LuNb₆Cl₁₈ [#148] was studied in r2SCAN+rVV10, where its elastic constant (C15) equals -3.2 GPa.
Sr₅In₂N₄ [#64] was studied in r²SCAN, where its elastic constant (C11) equals 113 GPa, its elastic constant (C12) equals 33.3 GPa, its elastic constant (C13) equals 34.0 GPa, its elastic constant (C22) equals 109 GPa, its elastic constant (C23) equals 31.7 GPa and its elastic constant (C33) equals 105 GPa.
Cu₃Ag [#2] was studied in r²SCAN, where its elastic constant (C24) equals -8.8 GPa, its elastic constant (C25) equals -9.4 GPa, its elastic constant (C26) equals -6.4 GPa, its elastic constant (C34) equals -0.9 GPa, its elastic constant (C35) equals 20.6 GPa and its elastic constant (C36) equals -11.1 GPa.
SrAg₂Al₅ [#71] was studied in r²SCAN, where its elastic constant (C44) equals 43.6 GPa, its elastic constant (C55) equals 40.0 GPa and its elastic constant (C66) equals 47.9 GPa.
Within r2SCAN+rVV10, TaSe₃ [#11] is found to have an elastic constant (C11) of 57.5 GPa, an elastic constant (C12) of 19.0 GPa, an elastic constant (C13) of 25.4 GPa, an elastic constant (C22) of 172 GPa, an elastic constant (C23) of 23.7 GPa and an elastic constant (C33) of 94.6 GPa.
Within r²SCAN, CaBi(BF₄)F₆ [#14] is found to have an elastic constant (C46) of -0.8 GPa.
Within r²SCAN, Tm₄O₄(BO₃)Cl [#14] is found to have an elastic constant (C46) of -7.9 GPa.
Eu₃Ga₂ [#15] was studied in r²SCAN, where its elastic constant (C44) equals 17.3 GPa, its elastic constant (C55) equals 23.8 GPa, its elastic constant (C66) equals 19.2 GPa, its elastic constant (C15) equals -15.9 GPa, its elastic constant (C25) equals 11.6 GPa and its elastic constant (C35) equals 0.9 GPa.
Within r²SCAN, Ti2Pd6Pt [C2/m] is found to have an elastic constant (C44) of 104 GPa, an elastic constant (C55) of 68.1 GPa, an elastic constant (C66) of 97.5 GPa, an elastic constant (C15) of 24.8 GPa, an elastic constant (C25) of 9.1 GPa and an elastic constant (C35) of -34.8 GPa.
Cu2MgMn4(PO4)6 [P1] was studied in r2SCAN+U, where its elastic constant (C11) equals 135 GPa, its elastic constant (C12) equals 80.9 GPa, its elastic constant (C13) equals 58.2 GPa, its elastic constant (C22) equals 177 GPa, its elastic constant (C23) equals 73.4 GPa and its elastic constant (C33) equals 121 GPa.
FeNiPt2 [P4/mmm] was studied in r²SCAN, where its elastic constant (C11) equals 339 GPa, its elastic constant (C12) equals 184 GPa, its elastic constant (C13) equals 183 GPa, its elastic constant (C33) equals 313 GPa, its elastic constant (C44) equals 124 GPa and its elastic constant (C66) equals 148 GPa.
CdSe [Fm-3m] was studied in r²SCAN, where its elastic constant (C11) equals 121 GPa, its elastic constant (C12) equals 44.9 GPa and its elastic constant (C44) equals 31.8 GPa.
BiSnIrO6 [P-31c] was studied in r²SCAN, where its elastic constant (C11) equals 254 GPa, its elastic constant (C12) equals 138 GPa, its elastic constant (C13) equals 98.7 GPa, its elastic constant (C33) equals 136 GPa, its elastic constant (C44) equals 70.4 GPa and its elastic constant (C15) equals 18.6 GPa.
NbCr₂Si₆ [#21] was studied in r²SCAN, where its elastic constant (C11) equals 369 GPa, its elastic constant (C12) equals 63.4 GPa, its elastic constant (C13) equals 83.7 GPa, its elastic constant (C22) equals 399 GPa, its elastic constant (C23) equals 91.1 GPa and its elastic constant (C33) equals 427 GPa.
RhBi3 [Pnma] was studied in r2SCAN+rVV10, where its elastic constant (C11) equals 99.1 GPa, its elastic constant (C12) equals 32.3 GPa, its elastic constant (C13) equals 34.6 GPa, its elastic constant (C22) equals 80.9 GPa, its elastic constant (C23) equals 38.6 GPa and its elastic constant (C33) equals 59.9 GPa.
Within r²SCAN, Ca₂Rh₂AsP [#26] is found to have an elastic constant (C11) of 108 GPa, an elastic constant (C12) of 54.2 GPa, an elastic constant (C13) of 46.0 GPa, an elastic constant (C22) of 194 GPa, an elastic constant (C23) of 89.8 GPa and an elastic constant (C33) of 188 GPa.
Within r²SCAN, CrMnPt2 [Pmmm] is found to have an elastic constant (C11) of 342 GPa, an elastic constant (C12) of 141 GPa, an elastic constant (C13) of 69.2 GPa, an elastic constant (C22) of 299 GPa, an elastic constant (C23) of 141 GPa and an elastic constant (C33) of 345 GPa.
Mg₂AgAu [#225] was studied in r²SCAN, where its elastic constant (C11) equals 103 GPa, its elastic constant (C12) equals 72.9 GPa and its elastic constant (C44) equals 57.7 GPa.
Within r2SCAN+rVV10, La₃AlO [#221] is found to have an elastic constant (C11) of 138 GPa, an elastic constant (C12) of 40.5 GPa and an elastic constant (C44) of 38.4 GPa.
Ba₂TiSe₄ [#11] was studied in r2SCAN+rVV10, where its elastic constant (C46) equals -3.6 GPa.
MgNb3Co8 [P3m1] was studied in r²SCAN, where its elastic constant (C11) equals 243 GPa, its elastic constant (C12) equals 168 GPa, its elastic constant (C13) equals 139 GPa, its elastic constant (C33) equals 268 GPa, its elastic constant (C44) equals 37.2 GPa and its elastic constant (C14) equals 0.4 GPa.
Within r²SCAN, Ba2TiVS6 [P-3m1] is found to have an elastic constant (C11) of 86.4 GPa, an elastic constant (C12) of 37.5 GPa, an elastic constant (C13) of 19.5 GPa, an elastic constant (C33) of 128 GPa, an elastic constant (C44) of 0.7 GPa and an elastic constant (C14) of 1.4 GPa.
La₂Ni₄AlGe₃ [#115] was studied in r²SCAN, where its elastic constant (C11) equals 195 GPa, its elastic constant (C12) equals 62.1 GPa, its elastic constant (C13) equals 98.5 GPa, its elastic constant (C33) equals 157 GPa, its elastic constant (C44) equals 57.8 GPa and its elastic constant (C66) equals 32.1 GPa.
YZn₁₂ [#139] was studied in r²SCAN, where its elastic constant (C11) equals 201 GPa, its elastic constant (C12) equals 34.7 GPa, its elastic constant (C13) equals 60.2 GPa, its elastic constant (C33) equals 146 GPa, its elastic constant (C44) equals 62.9 GPa and its elastic constant (C66) equals 52.0 GPa.
Within r2SCAN+rVV10, C₁₀H₁₅Br₂Cl₃O [#4] is found to have an elastic constant (C44) of 5.2 GPa, an elastic constant (C55) of 4.8 GPa, an elastic constant (C66) of 4.2 GPa, an elastic constant (C15) of 0.8 GPa, an elastic constant (C25) of 0.5 GPa and an elastic constant (C35) of 3.0 GPa.
C10H28Co2N2O18 [P-1] was studied in r2SCAN+U+rVV10, where its elastic constant (C11) equals 73.3 GPa, its elastic constant (C12) equals 17.5 GPa, its elastic constant (C13) equals 25.2 GPa, its elastic constant (C22) equals 36.4 GPa, its elastic constant (C23) equals 23.7 GPa and its elastic constant (C33) equals 49.5 GPa.
Nb₂Mn₄Si₅ [#72] was studied in r²SCAN, where its elastic constant (C44) equals 90.7 GPa, its elastic constant (C55) equals 67.5 GPa and its elastic constant (C66) equals 116 GPa.
Within r²SCAN, BaCa₂LaAu₄ [#166] is found to have an elastic constant (C11) of 79.8 GPa, an elastic constant (C12) of 35.8 GPa, an elastic constant (C13) of 36.8 GPa, an elastic constant (C33) of 36.6 GPa, an elastic constant (C44) of 23.8 GPa and an elastic constant (C14) of -2.7 GPa.
half-Heusler NbRhSn was studied in r²SCAN, where its elastic constant (C11) equals 259 GPa, its elastic constant (C12) equals 126 GPa and its elastic constant (C44) equals 73.5 GPa.
AgFe(SO₄)₂ [#12] was studied in r2SCAN+U, where its elastic constant (C11) equals 95.0 GPa, its elastic constant (C12) equals 49.5 GPa, its elastic constant (C13) equals 27.6 GPa, its elastic constant (C22) equals 169 GPa, its elastic constant (C23) equals 42.8 GPa and its elastic constant (C33) equals 63.9 GPa.
BaV₂O₂F₈ [#2] was studied in r2SCAN+rVV10, where its elastic constant (C11) equals 62.5 GPa, its elastic constant (C12) equals 30.8 GPa, its elastic constant (C13) equals 16.2 GPa, its elastic constant (C22) equals 74.4 GPa, its elastic constant (C23) equals 27.3 GPa and its elastic constant (C33) equals 62.4 GPa.
Within r²SCAN, LaInS₃ [#11] is found to have an elastic constant (C46) of 3.4 GPa.